Computed values

1. wurtzite gallium nitride (space group P6₃mc, No. 186), F–Al complex (Fᵢ–Al_Ga), charge 0, spin 1/2, about Cs symmetry, nucleus: Ga with 4 N at 1.94 to 1.95 Å, 1.94 Å from the atom with the most spin, mean of 2 alike: PBEsol on HSE06 geometries (remark: this charge is never the stable one) ⁶⁹Ga quadrupolar coupling constant C_Q 16.9 MHz, Voronoi spin population of the atom -0.004 electrons